First-principles data

When an atomic phosphorus overlayer on the Ni/Si-terminated (010) surface of NiSi (b < a < c setting) (1.16 nm² cell) is calculated with rev-vdW-DF2, the work function (6.9 per nm²) is 5.31 eV, the mean Bader charge per adsorbate (6.9 per nm²) is -0.54 e, the work function (10.4 per nm²) is 5.14 eV, the mean Bader charge per adsorbate (10.4 per nm²) is -0.31 e, the work function (13.9 per nm²) is 5.02 eV and the mean Bader charge per adsorbate (13.9 per nm²) is -0.23 e.
We ran r²SCAN+rVV10 on coherently strained Ru on V(100) (1 monolayer) (remark: the slab's magnetism may be an artefact) and found that its work function is 4.11 eV, its shortest distance from the first layer to substrate V is 2.45 Å, its Bader charge per atom of the first layer is -0.86 e, its magnitude of the top layer's Hirshfeld spin moment per atom is 0.01 μB and its top layer's d-band centre relative to the Fermi level is -1.38 eV.